At the PET-OMat-S (machine-learned potential) level, Mg2OS (Pmmn) shows a mean phonon thermal conductivity κ_ph at a temperature of 300 K of 7.361 W m⁻¹ K⁻¹ and a lattice thermal conductivity (κ_xx + κ_yy + κ_zz)/3 at 300 K with one isotope per element of 7.551 W m⁻¹ K⁻¹.
According to PET-OMat-S (machine-learned potential), hexagonal RuGeSi (P-62m) has a heat of formation of 0.02 eV/atom.
At the PET-OMat-S (machine-learned potential) level, tetragonal RhSrGeSi2 (I4mm) (remark: without LO-TO splitting) shows a highest optical phonon frequency at Γ of 322 cm-1.
At the SevenNet-l3i5+D3(BJ) (machine-learned potential) level, rhombohedral ScFClI (R3m) shows a lowest Γ-point phonon frequency excluding acoustic modes (imaginary reported as negative) of 79.41 cm-1.